Q: What does DFT (PBEsol) give for SnGeO4 (Pnc2) (remark: doubtful)?
A: The hole mass (harmonic mean over directions) is 2.051 m_e.

Q: What does DFT (PBE) give for BiLiO3 (R-3c) (remark: doubtful)?
A: The hole mass (harmonic mean over directions) is 2.789 m_e.